Computed values

According to BEEF-vdW on rev-vdW-DF2 geometries, an ordered monolayer of the phosphonic acid C6H6F9O3P (R-PO(OH)2 → RPO3H* + ½ H2, R = 1H,1H,2H,2H-perfluorohexyl) on bare Co(0001) (2.72 molecules per nm², 1 per cell) (remark: this kind of calculation missed its lab check; such changes were mostly too negative) has a WF shift vs. uncoated substrate of -0.96 eV.
At the DFT (r2SCAN) level, the pair of off-center substitutional N atoms on Ni sites in NiSi (space group No. 62) (MnP structure type, 96-site cell, pair separation 3.50 Å (site separation 2.69 Å), no common host neighbour, each N with 3 Si and 1 Ni neighbours) shows a change in relaxation volume upon pair formation of -2.9 Å^3, a largest displacement among the host lattice atoms of 0.26 Å, a net Bader charge of nitrogen of -2.16 e, a minimum N-Si distance of 1.81 Å and a distance of the nitrogen atom from its nominal lattice position of 0.98 Å.